Simulation summary

Q: What does HSE06 on r2SCAN geometries give for a Ga atom (bonded to 5 O; to 4 O without the defect; 2.34 Å from the defect) at interstitial H (charge +1; as a hydroxyl; nearest metals Ga at 2.3 Å, Ga at 2.4 Å, Ga at 2.7 Å, Ga at 3.0 Å and Ga at 3.0 Å) in amorphous In-Ga-Zn oxide (In:Ga:Zn = 1:4:1) (remark: such values missed their lab check; a learned potential made the glass)?
A: The nuclear quadrupole coupling constant C_Q of ⁷¹Ga is -33.7 MHz.

Task: estimate the LAK on r2SCAN geometries result for a Ga atom (bonded to 4 O; 3.24 Å from the defect) at an O vacancy holding two H (charge 0; as two H on metals; the missing O was bonded to 1 In, 1 Ga and 2 Zn; nearest metals Ga at 1.8 Å, Zn at 2.1 Å, In at 2.4 Å, Zn at 2.6 Å and Ga at 3.3 Å) in amorphous multicomponent oxide with In, Ga and Zn cations in a mole ratio of 1:1:4 (remark: such values missed their lab check; a learned potential made the glass).
Answer: nuclear quadrupole coupling constant C_Q of ⁷¹Ga -13.4 MHz

Q: What does LAK on r2SCAN geometries give for a Ga atom (bonded to 4 O at 1.90 to 1.99 Å) in amorphous In-Ga-Zn oxide (In:Ga:Zn = 1:3:2) (defect-free, quenched sample 6) (remark: such values missed their lab check; a learned potential made the glass)?
A: The nuclear quadrupole coupling constant C_Q of ⁷¹Ga is 23.0 MHz.

Q: What does LAK on r2SCAN geometries give for a Ga atom (bonded to 4 O at 1.81 to 1.93 Å) in amorphous In-Ga-Zn oxide (In:Ga:Zn = 2:1:1) (defect-free, quenched sample 8) (remark: such values missed their lab check; a learned potential made the glass)?
A: The nuclear quadrupole coupling constant C_Q of ⁷¹Ga is 18.0 MHz.

Task: estimate the r²SCAN result for a Ga atom (bonded to 5 O; 2.58 Å from the defect) at an O vacancy (charge 0; the missing O was bonded to 2 In and 2 Ga; nearest metals Ga at 1.7 Å, In at 1.9 Å, Ga at 2.6 Å, In at 2.7 Å and Ga at 3.6 Å) in amorphous In-Ga-Zn oxide (In:Ga:Zn = 2:3:1) (remark: such values missed their lab check; a learned potential made the glass).
Answer: nuclear quadrupole coupling constant C_Q of ⁷¹Ga 24.1 MHz and quadrupolar asymmetry parameter ηQ 0.45

Task: estimate the r2SCAN with semicore states result for a Ga atom (bonded to 5 O at 1.83 to 2.00 Å) in amorphous ternary oxide containing indium and gallium in a mole ratio of 1 to 2 (pristine, quenched model 4) (remark: such values missed their lab check; a learned potential made the glass).
Answer: nuclear quadrupole coupling constant C_Q of ⁷¹Ga -14.8 MHz

Q: What does LAK on r2SCAN geometries give for a Ga atom (bonded to 4 O; 3.96 Å from the defect) at interstitial H (charge -1; as a hydroxyl; nearest metals Zn at 2.5 Å, Zn at 2.5 Å, Zn at 3.3 Å, Zn at 3.4 Å and Zn at 3.6 Å) in amorphous ternary oxide containing gallium and zinc in a mole ratio of 1 to 5 (remark: such values missed their lab check; a learned potential made the glass; it may ionize in a larger cell; metals trap two of the electrons, and in HSE06 such forms are almost never as stable as charge +1)?
A: The nuclear quadrupole coupling constant C_Q of ⁷¹Ga is 13.1 MHz.

Q: What does r²SCAN give for a Ga atom (bonded to 4 O; 3.63 Å from the defect) at an O vacancy (charge +2; the missing O was bonded to 2 Ga and 2 Zn; nearest metals Ga at 2.1 Å, Ga at 2.3 Å, Zn at 2.4 Å, Zn at 2.7 Å and Ga at 3.6 Å) in amorphous ternary oxide containing gallium and zinc in a mole ratio of 2 to 1 (remark: such values missed their lab check; a learned potential made the glass)?
A: The nuclear quadrupole coupling constant C_Q of ⁷¹Ga is 21.1 MHz and the quadrupolar asymmetry parameter ηQ is 0.86.